First-principles data

r2SCAN+rVV10 with HSE06 band edges gives the Cmcm LaRh(010)/F4̄3m CdS(100) contact, fit 2 (remark: this method failed a lab check: a barrier's change between two metals on one substrate) a Schottky barrier height for electrons of -0.145 eV and a Schottky barrier height for holes of 2.26 eV. HSE06+SOC gives the interface of AlₓGa₁₋ₓP (x = 0.3125) with GaAs₁₋ₓPₓ (x = 0.8125), coherently strained to (001)-oriented AlAs₀.₁₂₅P₀.₈₇₅ a conduction band offset (GaAs₀.₁₈₇₅P₀.₈₁₂₅ relative to Al₀.₃₁₂₅Ga₀.₆₈₇₅P) of 0.229 eV, a valence band offset (Al₀.₃₁₂₅Ga₀.₆₈₇₅P relative to GaAs₀.₁₈₇₅P₀.₈₁₂₅) of -0.280 eV, a calculated band gap of Al₀.₃₁₂₅Ga₀.₆₈₇₅P of 2.14 eV and a calculated band gap of GaAs₀.₁₈₇₅P₀.₈₁₂₅ of 2.09 eV. r2SCAN+rVV10 gives the Pm3̄m ScPt(110)/P6₃/mmc AgCoO₂(101̄2) interface a minimum interfacial distance of 1.97 angstrom and a dipole-induced potential shift at the interface of -0.528 eV. r2SCAN+rVV10 predicts that the Im3̄m Li(110)/P6₃/mmc Zr(101̄0) interface, fit 3 has a separation work of 1.85 J/m², a minimum interfacial distance of 3.11 angstrom and a ΔΦ (Li relative to Zr) of -0.412 eV. DFT (r2SCAN) predicts that Na on ZnTe(001) has a γ_int of -2.25 J/m². r2SCAN+rVV10 gives P63/mmc V2AlC(10-10) on P42/mnm MnO2(100) (remark: this method failed a lab check: work of separation) a separation work of 2.76 J/m². r2SCAN+rVV10 with HSE06 band edges gives Fm-3m ZrO2(110) on I41/a SrMoO4(101) a valence band offset (ZrO₂ relative to SrMoO₄) of 1.14 eV and a conduction band offset (ZrO₂ relative to SrMoO₄) of 0.954 eV. a dielectric-dependent hybrid+SOC predicts that the interface of β-(AlₓGa₁₋ₓ)₂O₃ (x = 0.125) with β-Al₀.₅In₀.₂₅Ga₁.₂₅O₃, coherently strained to (2̄01)-oriented β-Ga₂O₃ (remark: this method failed a lab check: barrier for holes) has a valence band offset (β-Al₀.₂₅Ga₁.₇₅O₃ relative to β-Al₀.₅In₀.₂₅Ga₁.₂₅O₃) of -0.160 eV. r2SCAN+rVV10 predicts that Fm-3m Ag(100) on Fm-3m KH(100) has a minimum interfacial distance of 1.99 angstrom and a dipole-induced potential shift at the interface of 3.75 eV. r2SCAN+rVV10 gives F-43m CdS(110) on P4mm BaTiO3(100) a separation work of 0.797 J/m², a minimum interfacial distance of 2.38 angstrom and a dipole-induced potential shift at the interface of 0.811 eV. r2SCAN with HSE06 band edges predicts that the Ti/In₂AsP(110) metal-semiconductor junction (remark: this method failed a lab check: a barrier's change between two contacts on one III–V crystal; this method failed a lab check: a barrier's change between two nitrides or other such compounds on Si or Ge) has a Schottky barrier height for electrons of -0.0114 eV and a Schottky barrier height for holes of 0.762 eV. r2SCAN+rVV10 with HSE06 band edges gives the interface between Sb(0001) and Ta₂O₅(100) a Schottky barrier height for electrons of 0.494 eV.